(2×1)-reconstructed Ge(100) with SH/H-capped dimers (one of each per dimer), every SH on the same side of the row, etch step (*Ge)2(*GeH)Ge(SH) + HBr(g) → (*Ge)2GeBr(SH) + *GeH2 (HBr breaking the Ge-Ge dimer bond), at a site where one Ge atom starts bonded to S at 2.26, Ge at 2.45, Ge at 2.46, Ge at 2.50 Å, 1.28 nm² cell / RPBE//r2SCAN+rVV10 (remark: not checked against measurements) / adsorption energy E_ads prior to reaction, with negative values for exothermic adsorption: 0.00 eV / ΔE_rxn (separated reactants → product): 0.71 eV / reaction energy relative to the separated reactants, at the most favorable site found: 0.35 eV
Si(100)-(2×1), with one H on each dimer atom, etch step Cl2(g) → Cl (held as an anion, near the surface but with no covalent bond to it) + Cl (on its neighbour Si), with the surface's Si-Si parted (the first reaction of Cl2 near the Si-Si back bond of (*Si)2(*SiH)SiCl), 1.18 nm² cell / RPBE//r2SCAN+rVV10 (remark: not checked against measurements; a structure isn't fully relaxed) / adsorption energy E_ads prior to reaction, with negative values for exothermic adsorption: 0.12 eV / ΔE_rxn (separated reactants → product): 0.32 eV
amorphous SiO2 surface with 4.1 fluorine atoms per square nanometer, etch step (*O)2SiF2 + CF4(g) → (*O)SiF3 + *OCF3 (CF4 breaking the Si-O back bond; once the site has reacted with 1 HF), at the Si that starts bonded to F at 1.56, F at 1.57, O at 1.60 and O at 1.60 Å, whose 1.60 Å bond breaks, 1.45 nm² cell / r2SCAN+rVV10 (remark: not checked against measurements; one patch of a glass that a learned potential made; one site of one small amorphous model; the surface is metastable, as it has a lower form) / adsorption energy ΔE_ads of the unreacted species (more negative = more strongly bound): -0.32 eV / ΔE (separated reactants → product): -0.36 eV / reaction energy at the most favourable site found (product relative to separated reactants): -0.54 eV
bare wurtzite ZnO(10-10), reaction NH3 → NH2* + H* (dissociative adsorption), 1.34 nm² cell / HSE06-D3(BJ)//r2SCAN+rVV10 (remark: not checked against measurements) / binding energy of the reactant to the surface (negative if bound): -1.41 eV / product energy relative to the isolated reactants: -0.65 eV / ΔE from the isolated reactants to the product at the lowest-energy site found: -1.19 eV
β-Si3N4(0001) with NH2 at 6.0 × 10¹⁴ cm⁻² and NH at 6.0 × 10¹⁴ cm⁻², reaction N-ZrCl(NH2)2* + NH3 → N-Zr(NH2)3* + HCl (co-reactant's ligand exchange; following N-H* + ZrCl4 → N-ZrCl3* + HCl and then N-ZrCl3* + NH3 → N-ZrCl2(NH2)* + HCl and then N-ZrCl2(NH2)* + NH3 → N-ZrCl(NH2)2* + HCl; the grafted Zr is bonded to one N and three NH2 of the surface), 1.50 nm² cell / RPBE//r2SCAN+rVV10 (remark: not checked against measurements) / binding energy of the reactant to the surface (negative if bound): -0.19 eV / overall reaction energy ΔE (isolated reactants → isolated products): 1.58 eV / E_rxn at the preferred site among those considered (non-interacting reactants to non-interacting products): 1.55 eV / E(adsorbed products before desorption) − E(separated reactants): 0.22 eV / volatile by-product desorption energy: 1.36 eV
hydroxylated m-HfO2(-111) with 2.3 terminal OH and 2.3 μ-OH per nm², etch step HBr(g) → Br (on 1 Hf) + H (on 1 O), with the surface's H-O formed, and O-H parted (HBr splitting its H-Br bond, starting over Hf and O), 1.31 nm² cell / r2SCAN+rVV10 (remark: not checked against measurements) / adsorption energy E_ads prior to reaction, with negative values for exothermic adsorption: -0.62 eV / ΔE_rxn (separated reactants → product): -1.74 eV